Simulation summary

crystal	case	functional	remark	ν̃_harm [cm⁻¹]
α-cristobalite SiO$_2$(101) surface with 4.9 single silanol groups per nm²	band of the antisymmetric Hf-N stretch of N bonded to two C and Hf (mixed with the rock of CH3 bonded to N; symmetric N-C stretch of CH3 bonded to N; one mode per cell) at the reacting site after the step O-H* + HfCp(NMe2)3 → O-Hf(NMe2)3* + CpH, 1.6 nm² cell	rev-vdW-DF2	such values missed their lab check in r2SCAN+rVV10; the product may have lower forms	517